1. B1 magnesium selenide: PBE0 theoretical smallest direct gap 4.056 eV; vs measured: MgSe (zinc blende, F-43m): band gap 4.05 eV (300 K)
2. tetragonal PbMgO2 (P4mm): DFT (LDA) theoretical smallest direct gap 1.588 eV